Simulation summary

According to transition-state theory on optB88-vdW//r²SCAN+rVV10, the reaction Hf(MeCp)2Me(OMe) → Hf(MeCp)2(OMe)* + Me* (Hf(MeCp)2Me(OMe) = methoxo(methyl)bis(methylcyclopentadienyl)hafnium) at a full inhibitor layer of aniline (bound by aniline → C6H6N* + ½ H2; 2.7 per nm²) on bare (110) face of tungsten (cell footprint 1.48 nm², gas pressure set to 10 Pa) (remark: not checked against measurements; a product has no bond to the surface, and might desorb; from a constrained structure, not a true saddle; its electronic state is in doubt; the product can fall back, so it assumes a further step that takes 1 s; with estimated vibrations) has a log10 of the net turnover frequency in s⁻¹ at 150 °C, neglecting competing reactions of -38.2, a log10 of the net turnover frequency in s⁻¹ at 250 °C, neglecting competing reactions of -34.2 and a log10 of the net turnover frequency in s⁻¹ at 350 °C, neglecting competing reactions of -31.5.
At the transition-state theory on HSE06-D3(BJ)//r²SCAN+rVV10 level, the reaction [C4H9O3P]H* + Hf(MeCp)2Me(OMe) → [C4H9O3P]Hf(MeCp)2(OMe)* + CH4 (Hf(MeCp)2Me(OMe) = methoxo(methyl)bis(methylcyclopentadienyl)hafnium) at a full inhibitor layer of butylphosphonic acid (bound by BuPO3H2 + OH* → PC4H10O3* + H2O; 3.4 per nm²) on a-SiO2 slab with 4.1 surface OH per nm² (cell footprint 1.45 nm², gas pressure set to 10 Pa) (remark: not checked against measurements; from a constrained structure, not a true saddle; one patch of a glass that a learned potential made; the slab has a lower form; the top may be a constrained point on the way into the layer; with estimated vibrations) shows a decadic logarithm of the rate coefficient in s⁻¹ for reaction out of the adsorbed state at 250 °C of -3.0 and a base-10 logarithm of the reactive sticking coefficient, 250 °C of -13.8.
At the rev-vdW-DF2//r²SCAN+rVV10 level, an inhibitor layer of benzaldehyde (bound by benzaldehyde → benzaldehyde*) on pristine TiN(100) (supercell area of 1.78 nm²) (remark: r2SCAN+rVV10 missed its lab check on layers' densities and losses) shows an incremental reaction energy per molecule from 0 to 0.6 molecules per nm² of -1.60 eV.
At the transition-state theory on HSE06-D3(BJ)//r²SCAN+rVV10 level, the reaction [C2H2N3]* + HfCl4 → Cl* + [C2H2N3]HfCl3* at a full inhibitor layer of 1,2,4-triazole (bound by triazole + OH* → C2H2N3* + H2O; 4.2 per nm²) on a-HfO2 slab with 6.7 surface OH per nm² (cell footprint 1.19 nm², gas pressure set to 10 Pa) (remark: not checked against measurements; from a constrained structure, not a true saddle; one patch of a glass that a learned potential made; with estimated vibrations) shows an Arrhenius activation energy for reaction from the adsorbed state (250 °C) of 0.35 eV, a decadic logarithm of the rate coefficient in s⁻¹ for reaction out of the adsorbed state at 250 °C of 9.7, a log10 kr (reverse reaction, kr in s⁻¹) at 250 °C of 9.0 and a log10 of the gross forward rate per site in s⁻¹ at 250 °C, not corrected for the reverse reaction of 4.1.
According to transition-state theory on optB88-vdW//r²SCAN+rVV10, bis(N,N'-diisopropylacetamidinato)manganese adsorbed on bare Cu(111) (1.48 nm² cell) (remark: not checked against measurements; crowded by its periodic images; the adsorbed molecule has a nearly broken bond) has an Ea(molecular desorption, 250 °C) in the Arrhenius rate law of 2.13 eV, a log10 k_des (k_des in s⁻¹) for desorption of the intact molecule at 150 °C of -2.8, a log10 k_des (k_des in s⁻¹) for desorption of the intact molecule at 250 °C of 2.0, a log10 k_des (k_des in s⁻¹) for desorption of the intact molecule at 350 °C of 5.3 and a log10 k_des (k_des in s⁻¹) for desorption of the intact molecule at 450 °C of 7.6.
At the optB88-vdW//r²SCAN+rVV10 level, the reaction RuO4 → RuO3* + O* at a full inhibitor layer of benzenethiol (bound by PhSH → C6H5S* + ½ H2; 1.9 per nm²) on bare (0001) face of ruthenium (supercell area of 1.57 nm²) (remark: not checked against measurements; an unconfirmed saddle; its electronic state is in doubt; the inhibitors move aside, over an unknown barrier) shows a saddle-point energy relative to the isolated reactants of -3.43 eV and an increase in TS energy caused by the inhibitor, relative to the uninhibited surface, each at its best site of 1.13 eV.
At the transition-state theory on r²SCAN+rVV10 level, (2,4-dimethylpentadienyl)(ethylcyclopentadienyl)ruthenium adsorbed on native oxide of molybdenum, modeled as amorphous MoO3 with 4.1 OH per nm² (cell footprint 1.46 nm², gas pressure set to 10 Pa) (remark: not checked against measurements; an electron probably moves on adsorption; its electronic state is in doubt; one patch of a glass that a learned potential made; the adsorbed molecule is an ion) shows a base-10 logarithm of the equilibrium fractional coverage of the intact adsorbate at 250 °C, without reactions of 0.0.
According to r²SCAN+rVV10, the reaction Ru(EtCp)(NC4H4) → C11H12NRu* + H* (by C-H scission; Ru(EtCp)(NC4H4) = (ethylcyclopentadienyl)(pyrrolyl)ruthenium) on bare (111) face of platinum (supercell area of 1.07 nm²) (remark: this method missed its lab check on barriers; a lower, reacted state exists; its electronic state is in doubt) has an ETS − EIS, with the adsorbed state as initial state (IS) of 0.01 eV.
At the ωB97M-V//r²SCAN+rVV10 level, the reaction [C6H6N]* + GaCl3 → Cl* + [C6H6N]GaCl2 at a full inhibitor layer of aniline (bound by aniline + OH* → C6H6N* + H2O; 4.5 per nm²), less one molecule per cell, on a-Al2O3 slab with 7.2 surface OH per nm² (supercell area of 1.11 nm²) (remark: not checked against measurements; from a constrained structure, not a true saddle; one patch of a glass that a learned potential made; the slab has a lower form) shows a saddle-point energy relative to the isolated reactants of -0.49 eV and an ETS − EIS, with the adsorbed state as initial state (IS) of 0.78 eV.
At the transition-state theory on optB88-vdW//r²SCAN+rVV10 level, bis(ethylcyclopentadienyl)ruthenium adsorbed on a full inhibitor layer of trimethoxy(propyl)silane (bound by Si(nPr)(OMe)3 → SiC6H15O3* + ½ H2; 1.4 per nm²), less one molecule per cell, on bare (0001) face of cobalt (cell footprint 1.47 nm², gas pressure set to 10 Pa) (remark: not checked against measurements; with estimated vibrations) shows a base-10 logarithm of the equilibrium fractional coverage of the intact adsorbate at 250 °C, without reactions of -2.3.
At the optB88-vdW//r²SCAN+rVV10 level, H2 adsorbed on a full inhibitor layer of butanoic acid (bound by nPrCOOH → C4H7O* + O* + ½ H2; 3.9 per nm²) on bare Mo(110) (1.54 nm² cell) (remark: r2SCAN+rVV10 missed its lab check on layers' densities and losses) shows an adsorption energy of the intact molecule, negative when bound of 0.12 eV.